{"formula": "N_O defect in a-In-Ga-Zn-O with a cation ratio of In:Ga:Zn = 3:1:2", "case": "at an O position whose bonds to In were 2.08, 2.16, 2.20 and 2.28 Å long before the defect was created", "xc": "DD-PBE0", "remark": "a learned potential made the glass; not checked against measurements, and a related check on crystals missed; a single hole may be bound too weakly; one site in one model", "transition level below conduction band (+1/0) [eV]": 1.47, "transition level below conduction band (0/-1) [eV]": 1.45, "transition level above valence band (+1/0) [eV]": 1.63, "transition level above valence band (0/-1) [eV]": 1.65}
{"formula": "iron–tantalum neutral-atom pair in isolation", "case": "lowest-energy state found, μ > 0 for Ta(δ+) polarity", "xc": "scalar-relativistic r2SCAN", "dipole moment (0.3 Å apart) [D]": -0.16, "dipole moment (0.35 Å apart) [D]": 0.99, "dipole moment (0.4 Å apart) [D]": -0.36, "dipole moment (0.45 Å apart) [D]": -1.50, "dipole moment (0.5 Å apart) [D]": 0.02, "dipole moment (0.6 Å apart) [D]": 4.45}
{"formula": "first intermediate in the aqueous cleavage of the Si-O bond of Si(OH)3-OSi(OH)3 (a cluster model of SiO2) by HF with H3O⁺", "case": "3 further explicit waters, etchant at 1 mol/L, its parts already together, associative path; at this point: adduct", "xc": "ωB97M-V/SMD//B3LYP-D4", "Si-O Wiberg bond order (bond to the leaving group)": 0.67, "intrinsic atomic orbital charge on the central Si [e]": 1.95, "intrinsic atomic orbital charge on the leaving O [e]": -1.02, "Si-F Wiberg bond order (new bond)": 0.52}
{"formula": "an extra Ge atom in amorphous Si3N4", "case": "charge 0, mean over cells", "xc": "r2SCAN", "remark": "not checked against measurements; a learned potential made the glass; the guest binds to a flaw of the glass in some cells; a lower path may be missing", "barrier to migrate 10 Å from its lowest site [eV]": 4.37}
{"formula": "gas-phase reaction Al(N(CH3)2)2Cp → AlCp + CH3N(CH3)N(CH3)CH3", "xc": "rev-vdW-DF2//PBE0-D3(BJ)", "remark": "not checked against measurements", "reaction enthalpy at 298 K [kJ/mol]": 237.7}
{"formula": "dissociative electron attachment to gas-phase MnH(CO)4 producing MnH(CO)3⁻ and CO", "xc": "PBE0-D3(BJ)//ωB97X-D3(BJ)", "remark": "not checked against measurements; the double hybrid and the other functionals disagree", "thermochemical threshold energy at 0 K [eV]": -0.22}
{"formula": "gas-phase dissociative ionization e⁻ + MoCl4(OMe) → MoCl3(OMe)⁺ + Cl + 2 e⁻", "xc": "r2SCAN-D4//ωB97X-D3(BJ)", "remark": "not checked against measurements", "thermochemical threshold energy at 0 K [eV]": 10.44}
{"formula": "slab model of the orthorhombic Pca21 HfO2 (100) surface (free-standing, 6 cation layers)", "case": "gadolinium substituted for hafnium in the second cation layer, 2 Gd and 1 oxygen vacancy per 51 Å² (1×2) cell, bare surfaces, polar axis along c", "xc": "one-shot HSE06 on r2SCAN+rVV10 orbitals and geometries", "remark": "not checked against measurements; the k-mesh can miss a band edge; 4f levels left out", "ionisation energy (face near the dopants) [eV]": 7.89, "ionisation energy (far face) [eV]": 8.45, "electron affinity (face near the dopants) [eV]": 2.88, "electron affinity (far face) [eV]": 3.43, "computed band gap (counting any surface states) [eV]": 5.01}
{"formula": "surface reaction cyclo[CH(O)CHCHCHCHCH](a) → CHCHCHCHCHCHO(a) on the Rh(111) facet", "xc": "RPBE//rev-vdW-DF2", "activation barrier from the adsorbed reactant [eV]": 0.94}
{"formula": "a 6-atom Sn cluster on monolayer WSe2", "case": "lowest form found, unreacted with the surface", "xc": "rev-vdW-DF2", "remark": "the same calculation in r2SCAN+rVV10 missed its lab check", "binding energy per atom against isolated adatoms (positive if bound) [eV]": 1.79, "energy to detach one atom as an isolated adatom [eV]": 2.46, "energy to split into adsorbed clusters of 4 and 2 atoms [eV]": 2.82, "energy to split into adsorbed clusters of 3 and 3 atoms [eV]": 3.45}
{"formula": "SiOCH model surface of methylated a-SiO2 (2.8 Si-CH3/nm², 1.4 OH/nm²)", "case": "(ethylcyclopentadienyl)(pyrrolyl)ruthenium adsorbed on a full inhibitor layer of bis(dimethylamino)dimethylsilane (bound by SiMe2(NMe2)2 + H* → SiC4H12N* + C2H7N; 0.7 per nm²), at a gas pressure of 10 Pa, in a 1.45 nm² simulation cell", "xc": "transition-state theory on rev-vdW-DF2//r2SCAN+rVV10", "remark": "not checked against measurements; one patch of a glass that a learned potential made; the slab may have a lower form; with estimated vibrations", "log10 of the equilibrium fractional coverage by the intact molecule, ignoring reactions (250 °C)": -8.7}
{"formula": "gaseous SiMe(NH2)2", "case": "name: diamido(methyl)silicon", "xc": "B2GP-PLYP-D3(BJ)//ωB97X-D3(BJ)", "remark": "not checked against measurements", "vertical ionization energy [eV]": 6.77, "adiabatic ionization energy [eV]": 5.37, "vertical electron affinity [eV]": 0.09, "adiabatic electron affinity [eV]": 0.67, "anion vertical detachment energy [eV]": 1.56}